tetragonal ordered NaBeAs<sub>0.25</sub>P<sub>0.75</sub> (I4mm) / r2SCAN+D3(BJ)-ATM / E<sub>form</sub>: -0.56 eV atom⁻¹
tetragonal C1 Ge2 Nb1 Pb2 (I-4m2) / HSE06 / E<sub>form</sub>: 0.98 eV atom⁻¹
AgGaSTe (I212121) / r2SCAN+SOC (remark: doubtful: it includes the strain energy of another functional's geometry) / E<sub>form</sub>: -0.46 eV atom⁻¹
tetragonal Au1 Ni1 Ti2 (P4mm) / HSE06 / E<sub>form</sub>: -0.36 eV atom⁻¹
orthorhombic Mn1 Ni1 O2 (Cmmm) / optB88-vdW (remark: doubtful: it includes the strain energy of another functional's geometry) / E<sub>form</sub>: -1.18 eV atom⁻¹
Cu4SiGeTe6 (Cm) / SevenNet-0 (machine-learned potential) / E<sub>form</sub>: -0.12 eV atom⁻¹
Pt7Sn (Fm-3m) / LAK / E<sub>form</sub>: -0.17 eV atom⁻¹
orthorhombic B2 Ga1 P3 (Imm2) / PBEsol / E<sub>form</sub>: -0.29 eV atom⁻¹
CaPdBi2O6 (R3) / BEEF-vdW / E<sub>form</sub>: -1.38 eV atom⁻¹
NaCaScF6 (P3) / SevenNet-0 (machine-learned potential) / E<sub>form</sub>: -3.62 eV atom⁻¹
tetragonal ordered In<sub>0.2</sub>Al<sub>0.8</sub>P (I-4) / HSE06 / E<sub>form</sub>: -0.65 eV atom⁻¹
monoclinic Ag1 Al2 Na1 S2 Te2 (C2) / rMS-RPBEl / E<sub>form</sub>: -0.73 eV atom⁻¹
hexagonal Cu1 In3 Ir1 Ti3 (P-6) / PET-MAD-S 1.6 (machine-learned potential) / E<sub>form</sub>: -0.40 eV atom⁻¹
cubic Al8 Ni1 Rh3 (Pm-3m) / r²SCAN / E<sub>form</sub>: -0.65 eV atom⁻¹
TiMo2B4 (Immm) / HSE06 / E<sub>form</sub>: -0.79 eV atom⁻¹
rhombohedral Ir1 Na1 Te2 (R3m) / PBEsol (remark: doubtful: two programs disagree under PBEsol) / E<sub>form</sub>: -0.38 eV atom⁻¹
hexagonal Ga3 O6 Sc1 (P-6m2) / HSE06 / E<sub>form</sub>: -2.23 eV atom⁻¹
BaMg2InGa (I4mm) / r²SCAN / E<sub>form</sub>: -0.40 eV atom⁻¹
tetragonal F8 Li5 Lu1 (I-4m2) / SevenNet-l3i5 (machine-learned potential) / E<sub>form</sub>: -3.29 eV atom⁻¹
orthorhombic Bi1 K3 Se4 (Cmmm) / GAM (remark: doubtful: it relaxed to a cell whose proportions differ from the given one's by over 8%) / E<sub>form</sub>: -0.55 eV atom⁻¹
tetragonal Ag4 Sn1 (I4/m) / PBEsol / E<sub>form</sub>: -0.03 eV atom⁻¹
trigonal Co2 In3 (P-3m1) / HSE06 (remark: doubtful) / E<sub>form</sub>: 0.00 eV atom⁻¹
rhombohedral Be1 Cu4 S4 Te1 (R3m) / r2SCAN+D4 / E<sub>form</sub>: -0.43 eV atom⁻¹
Mg2ZnSSe2 (Cmc21) / r²SCAN / E<sub>form</sub>: -1.31 eV atom⁻¹